At the BEEF-vdW on rescaled rev-vdW-DF2 geometries level, Cl in place of one Al atom 4.9 Å below the Al/Sc-terminated Al3Sc(111) surface (remark: the same calculation in rev-vdW-DF2 missed its lab check on pure metals) shows a Cl-for-Al substitutional energy with μ(Cl) = E(HCl, gas) − ½E(H2, gas) and μ(Al) = E(solid Al) per atom of 1.84 eV.